Calculated properties

At the DFT (PBEsol) level, GaAl3AsSb3 (R3m) shows an energy of formation of -0.17 eV/atom. According to BEEF-vdW, VIr2Rh (P4/mmm) has an energy of formation of -0.44 eV/atom. At the HSE06+D3(BJ) level, Te4Sb3AsI4 (Cm) shows an energy of formation of -0.35 eV/atom. According to DFT-LDA, TiMoC (Pmn21) has an energy of formation of -0.55 eV/atom. At the DFT (PBEsol) level, NaRbBi2O4 (C2) shows an energy of formation of -1.35 eV/atom. At the BEEF-vdW level, Pb2ZnSnS4 (Pmm2) shows an energy of formation of -0.53 eV/atom. At the r2SCAN meta-GGA level, SnSi2Ge3 (P3m1) shows an energy of formation of 0.09 eV/atom. At the r2SCAN meta-GGA level, HgZn2SeTe2 (Imm2) shows an energy of formation of -0.48 eV/atom. According to r²SCAN+SOC, In3BP3Sb (Amm2) has an energy of formation of -0.13 eV/atom. According to DFT (PBEsol), In3Al3N2Sb4 (P3m1) has an energy of formation of 0.16 eV/atom. At the DFT (PBEsol) level, La7Zn (Fm-3m) shows an energy of formation of -0.03 eV/atom. According to r2SCAN meta-GGA, Cu2ZnY2Se5 (Cm) has an energy of formation of -1.12 eV/atom.